Simulation summary

| Formula | Space group | Case | Method | Result |
|---|---|---|---|---|
| Ba2CdB6O12 | R-3 | - | r2SCAN | V/N 12.2 Å3/atom |
| rhombohedral Y<sub>4</sub>SrBa<sub>2</sub>O<sub>9</sub> | #146 | - | r2SCAN | density 5.33 g/cm^3; E<sub>coh</sub> per atom 6.46 eV atom⁻¹ |
| triclinic Co<sub>2</sub>BiSrO<sub>6</sub> | #1 | - | r2SCAN | density 7.48 g/cm^3; formation energy ΔE<sub>cp</sub> relative to the most competing phases 116 meV atom⁻¹; E<sub>coh</sub> per atom 4.65 eV atom⁻¹ |
| CaTa2O6 | Pmc21 | start: r²SCAN | G0W0 from r²SCAN | lowest direct E<sub>g</sub>^QP (G0W0 from r2SCAN) 4.90 eV; ΔE<sub>g</sub> (direct minus fundamental, G0W0 from r²SCAN) 0.00 eV |
| LiEuP | P63/mmc | - | r2SCAN | net magnetic moment μ 2.33 μB/atom |
| SrNi3O4 | Pm-3n | - | PBE | maximum magnetic moment on an individual atom 0.20 μB; magnetization 0.01 T; modulus of the electron spin polarization P(E<sub>F</sub>) 1 %; magnetic energy difference ΔE = E<sub>other</sub> − E<sub>FM</sub> (lowest-energy other order) 1.1 meV per magnetic atom |
| orthorhombic SnNaCsSe<sub>3</sub> | #63 | - | r²SCAN+rVV10 | net magnetic moment μ 0.00 μB/atom |
| orthorhombic EuIBr | #62 | - | r²SCAN+rVV10 | density 6.22 g/cm^3; formation energy ΔE<sub>cp</sub> relative to the most competing phases -31 meV atom⁻¹; E<sub>coh</sub> per atom 3.90 eV atom⁻¹ |